Simulation summary

## GaSr2Zn2 (space group C2/c)
r2SCAN meta-GGA results
density: 4.85 g/cc